DFT results

r²SCAN predicts that CsHg$_4$La (space group P6/mmm) has a bulk resistivity at room temperature of 59.2 micro-ohm cm.

PBEsol predicts that P$_2$RaRu$_2$ (space group I4/mmm) has a bulk resistivity at room temperature of 21.1 micro-ohm cm.

PBEsol gives CaCuNiSi$_2$ (space group I$\bar{4}$m2) a bulk resistivity at room temperature of 12.8 micro-ohm cm.

PBEsol gives Ca$_2$MgPt$_2$ (space group Immm) a bulk resistivity at room temperature of 9.1 micro-ohm cm.

r²SCAN predicts that RbIn4 (space group I4/mmm) has a bulk resistivity at room temperature of 23.0 micro-ohm cm.

r²SCAN gives BN$_3$Zr$_4$ (space group Pm$\bar{3}$m) a bulk resistivity at room temperature of 23.5 micro-ohm cm.

r²SCAN predicts that Al$_5$CoLaNi (space group Imm2) has a bulk resistivity at room temperature of 16.8 micro-ohm cm.

PBEsol predicts that Ti4AlGeC2 (space group P-6m2) has a bulk resistivity at room temperature of 17.3 micro-ohm cm.

PBEsol gives CTeZr$_2$ (space group P6$_3$/mmc) a bulk resistivity at room temperature of 14.8 micro-ohm cm.

r²SCAN gives BeGeTh (space group P$\bar{6}$m2) a bulk resistivity at room temperature of 16.4 micro-ohm cm.

r²SCAN gives CdPd$_2$Sr$_2$ (space group Immm) a bulk resistivity at room temperature of 11.6 micro-ohm cm.

r²SCAN predicts that ScBi (space group P63/mmc) has a bulk resistivity at room temperature of 23.6 micro-ohm cm.